According to r2SCAN ΔSCF on r2SCAN+rVV10 geometries, a C atom (bonded to 2 C and S) of intact adsorbed PhSH on Mo(110)-(2×1)-O (θ = 1/2, 3-fold hollow sites) (coverage 0.89 per nm²) (remark: its lab check passed, but had no case like this) has an E_B(C 1s) (E_F = 0, calibrated to one experimental line) of 285.11 eV.

At the HSE06 ΔSCF on r2SCAN+rVV10 geometries level, a C atom (in C8H24N4Ta; bonded to 3 H and N; one of 8 alike) of the adsorbed product of the step O-H* + Ta(NMe2)5 → O-Ta(NMe2)4* + HNMe2 on α-cristobalite SiO2(101) with 4.9 single silanols per nm² (coverage 0.61 per nm²) (remark: its lab check passed, but had no case like this; the product may have lower forms) shows a C 1s core-electron binding energy (CEBE) from the adsorbate-free substrate's vacuum level on a scale anchored to one measured line of 291.13 eV.

According to r2SCAN ΔSCF on r2SCAN+rVV10 geometries, a C atom (in C10H28N5Ta; bonded to 3 H and N; one of 9 alike) of reacted Ta(NMe2)5 (split into C10H28N5Ta (on Ir and O) and 2 × H (on Ir)) on Ir(111)-(2×2) with 0.25 ML of O in fcc sites (coverage 0.98 per nm²) (remark: its lab check passed, but had no case like this; other products may be lower) has an E_B(C 1s) (E_F = 0, calibrated to one experimental line) of 285.56 eV.

At the HSE06 ΔSCF on r2SCAN+rVV10 geometries level, a C atom (bonded to O and Mo; one of 5 alike) of intact adsorbed Mo(CO)6 on hydroxylated monoclinic HfO2(-111), with 2.3 terminal OH and 2.3 bridging OH per nm² (coverage 0.76 per nm²) (remark: its lab check passed, but had no case like this; a bond of the surface opens) shows a C 1s core-electron binding energy (CEBE) from the adsorbate-free substrate's vacuum level on a scale anchored to one measured line of 292.03 eV.

According to RPBE ΔSCF on r2SCAN+rVV10 geometries, a C atom (in C3H7ClSi; bonded to 2 H and 2 C) of reacted Si(nPr)Cl3 (split into C3H7ClSi (on O and Ru) and 2 × Cl (on Ru)) on Ru(0001)-(2×2) with 0.25 ML of O in hcp sites (coverage 0.99 per nm²) (remark: its lab check passed, but had no case like this; other products may be lower) has an E_B(C 1s) (E_F = 0, calibrated to one experimental line) of 284.44 eV.

At the HSE06 ΔSCF on r2SCAN+rVV10 geometries level, a C atom (in C2H5Zn; bonded to 3 H and C) of the adsorbed product of the step O-H* + ZnEt2 → O-ZnEt* + C2H6 on hydroxylated α-Al2O3(0001), with 15.3 bridging OH per nm² (coverage 0.73 per nm²) (remark: its lab check passed, but had no case like this; the product may have lower forms) shows a C 1s core-electron binding energy (CEBE) from the adsorbate-free substrate's vacuum level on a scale anchored to one measured line of 288.99 eV.

At the HSE06 ΔSCF on r2SCAN+rVV10 geometries level, a C atom (in C13H17HfO; bonded to 3 H and O) of the adsorbed product of the step Si-H* + Hf(MeCp)2Me(OMe) → Si-Hf(MeCp)2(OMe)* + CH4 on hydrogen-passivated Si(100)-2×1 surface with a single H on every dimer atom (coverage 0.85 per nm²) (remark: its lab check passed, but had no case like this; the product may have lower forms) shows a C 1s core-electron binding energy (CEBE) from the adsorbate-free substrate's vacuum level on a scale anchored to one measured line of 291.36 eV.